AgScSeS (R3m) | the Wannier-Mott model (on r²SCAN's masses and permittivity) (remark: by the Wannier-Mott model) | calculated binding energy of the exciton that the optical gap counts: 0.06 eV
K$_3$Mg$_2$PCl$_4$ (R$\bar{3}$m) | the Wannier-Mott model (on r²SCAN's masses and permittivity) | calculated binding energy of the exciton that the optical gap counts: 0.27 eV
Li4SrP2 (R-3m) | the Wannier-Mott model (on r²SCAN's masses and permittivity) | calculated binding energy of the exciton that the optical gap counts: 0.06 eV